RbTlCuAuI4 in C2 / r2SCAN+D3(BJ) / calculated VBM–CBM gap 2.49 eV
Ge4S2SeTe in Cm, at 2 GPa / HSE06 / calculated VBM–CBM gap 0.40 eV
BeCu2GeSe4 in I-4 / GW (G0W0@r2SCAN) / calculated VBM–CBM gap 1.15 eV
FeMgO4 in Pnc2 / PBEsol / calculated VBM–CBM gap 0.00 eV
La2S3 (lanthanum sesquisulfide) in R-3 / WC / calculated VBM–CBM gap 2.48 eV; vs measured: La2S3 (phase not stated): band gap = 2.91 eV
ordered Cs0.25K0.25Rb0.5LiTe in I4mm / ωB97X / calculated VBM–CBM gap 7.08 eV
GaAu2Y3 in P4/mmm / HSE12s+SOC / calculated VBM–CBM gap 0.00 eV
ZnGa2Te4 (zinc gallium telluride) in P-42m / r2SCAN50 / calculated VBM–CBM gap 3.62 eV; vs measured: ZnGa2Te4 (defect chalcopyrite, I-4): band gap = 1.35 eV (298 K, structure assignment uncertain)
PtK2P2 in Cmcm / revM06 / calculated VBM–CBM gap 2.93 eV
Ti3Sn in Pm-3m / r2SCAN+SOC / calculated VBM–CBM gap 0.00 eV
NbZrHfTe6 in P3m1, ε_biax = +0.8% in the (0001) plane / HSE03 / calculated VBM–CBM gap 0.00 eV
Al3WHf2 in R-3m / r2SCAN+SOC / calculated VBM–CBM gap 0.00 eV